First-principles data

Q: What does r2SCAN+rVV10 give for the band of the Si-O stretch of O bonded to Hf and Si (mixed with the bend of OH bonded to Hf and Si; one mode per cell) at the reacting site after the step O-HfCl3* + Me2NNH2 → O-HfCl2(NHNMe2)* + HCl (earlier: HfCl4 binds at O-H and loses Cl as HCl) on low-cristobalite SiO2(101) (single-silanol coverage: 4.9 nm⁻²) (1.6 nm² surface cell) (remark: the product may have lower forms)?
A: The mean internuclear distance r of the bonds taking part in the stretch is 1.605 Å, the longitudinal Cartesian force constant between the bonded atoms is 26.4 eV/Å² and the fraction of the band's vibrational character from the assigned motion is 41 %.